formula & symmetry & theory & formation energy per atom [eV per atom] \\
\hline
PtRu5 & P-3m1 & MACE-MPA-0 (machine-learned potential) & 0.09 \\
Ir2CoSi6 & No. 164 & DFT-PBEsol & -0.55 \\
Ti3SiGe4 & No. 215 & rev-vdW-DF2 & 0.44 \\
GeBi2SeTe3 & No. 160 & vdW-DF & -0.26 \\
Zn2NaGe2 & No. 139 & DFT-r2SCAN & -0.13 \\
AlGa4N5 & No. 119 & DFT (LDA) & -0.99 \\
Ir3GdB3Si & No. 176 & PBE+U & -0.30 \\
AlYLa2O6 & No. 148 & DFT-PBEsol & -3.36 \\